Computed values

Formula; Space group; System; Theory; Remark; Result
Cd1 O1; Fm-3m, #225; As(O) defect, 6.25% As-doped; mBEEF; -; density of states N(E) averaged over approximately EF ± 0.4 eV 0.231 states/eV per atom
Mo1 Pd3; R-3m, #166; -; hybrid DFT (HSE06); doubtful: it includes the strain energy of another functional's geometry; formation enthalpy -0.06 eV per atom
Ca1 O8 Sr1 Y4; F-43m, #216; -; DFT (PBEsol); -; "hole effective mass (harmonic mean over directions) 1.555 m_0; arithmetic mean of the Voigt and Reuss shear moduli 44.12 GPa; E_Hill 117.8 GPa; highest zone-center phonon frequency of the computed cell 560.9 cm-1; formation energy referenced to the Fd-3m phases of SrY2O4 and CaY2O4 2.175 meV atom⁻¹; Voigt-Reuss-Hill Poisson ratio ν_VRH 0.335"
ScCo2; P63/mmc; -; hybrid DFT (HSE06); -; net magnetic moment μ 0.94 μ_B/atom
Cd1 S1 Se1 Zn1; P3m1, #156; Cl(S) defect (next to 4 Cd), 25% Cl-doped; WC; doubtful; "total spin magnetic moment of the cell 0.152 Bohr magnetons; largest local spin magnetic moment μ_spin 0.026 Bohr magnetons"
Zr3VTe8; R-3m; sheet, 2 layers; HSE06+D3(BJ); doubtful; work function φ 5.49 eV
Sc2 Sn1 Zn2; P4/mbm, #127; neutral Sc(Zn) defect, 30-atom cell, μi = μi(pure element); PET-OMat-S (machine-learned potential); -; ΔEf 1.64 eV
Ni2 Pt1 Ru5; Cm, #8; -; DFT (PBEsol); -; atomic volume 12.9 Å^3/atom
Ca1 La2 Se4; P2/m, #10; Ag(Ca) defect, 1 out of 4; SevenNet-0 (machine-learned potential); -; ΔE_sub 4.05 eV
Cl1 H1 Li2; R-3m, #166; -; DFT (PBEsol); -; "hole effective mass (harmonic mean over directions) 0.740 m_0; arithmetic mean of the Voigt and Reuss shear moduli 22.20 GPa; E_Hill 54.75 GPa; elastic stiffness constant C11 69.11 GPa; elastic stiffness constant C12 26.12 GPa"
Ag1 B1 Pt2; R3m, #160; (11-20) surface plane, film thickness 4.5 Å; DFT (PBEsol); -; surface energy 1.54 J/m²
Mn1 Rh2 Zr1; Fm-3m, #225; (110) surface plane, film thickness 6.6 Å; SevenNet-0 (machine-learned potential); -; surface energy 1.50 J/m²
As2 In1 K2 Li1; Cmce, #64; (110) surface plane, film thickness 4.9 Å; hybrid DFT (HSE06); -; EA 2.33 eV
Ga1 Mg4 Pb1; P4/mmm, #123; -; PET-OMat-S (machine-learned potential); -; "elastic stiffness constant C44 21.44 GPa; Voigt-Reuss-Hill Poisson ratio ν_VRH 0.284; longitudinal acoustic velocity (polycrystalline average) 3.989 km s⁻¹; speed of sound (shear waves, polycrystal) 2.191 km s⁻¹; Debye temperature (elastic) 248.1 K"
Cu1 Pt9 Zn2; P4/mmm, #123; neutral Cu(Pt) defect (site 1 of 4), supercell size: 48 atoms; r²SCAN+SOC; -; density of states N(E) averaged over approximately EF ± 0.4 eV 0.744 states/eV per atom
F1 Ge1 Sr1; R-3m, #166; (11-20) surface plane, film thickness 8.1 Å; DFT (r2SCAN); -; valence band maximum below the vacuum level 3.26 eV
Hf2 Se5 Te3 Ti2; Pm, #6; isolated sheet, 2 ML; DFT (r2SCAN); -; work function φ 5.11 eV
Rb3KAg2Sb2; Pm; -; B3PW91; -; "calculated largest energy gap near the Fermi level 2.196 eV; calculated energy gap between occupied and unoccupied states 2.196 eV"
ordered Zr0.25Ti0.75Te2; -; isolated sheet; DFT (r2SCAN); -; work function φ 4.99 eV
CdZn4SeTe4; R3m; (11-20) surface, 8.6 Å film; PET-OMat-S+D3(BJ) (machine-learned potential); -; surface energy 0.38 J/m²
Ca1 F6 Mn1; Fm-3m, #225; (001) surface plane, film thickness 4.0 Å; hybrid DFT (HSE06); -; surface energy 0.36 J/m²
Ni1 Pd1 Pt2 S8; C2/m, #12; -; N12; doubtful: it includes the strain energy of another functional's geometry; formation enthalpy -0.17 eV per atom
Ni3CuAl2; Cmmm; -; MACE-MPA-0 (machine-learned potential); without LO-TO splitting; highest Γ-point phonon frequency 318 cm-1
Ge1 N8 Si4 Sn1; Pm, #6; -; GFN1-xTB (tight binding); -; "hole effective mass (harmonic mean over directions) 2.099 m_0; arithmetic mean of the Voigt and Reuss shear moduli 70.40 GPa; E_Hill 180.9 GPa; highest zone-center phonon frequency of the computed cell 909.8 cm-1; formation energy referenced to the Pm phases of SnSi2N4 and GeSi2N4 -27.49 meV atom⁻¹; Voigt-Reuss-Hill Poisson ratio ν_VRH 0.285"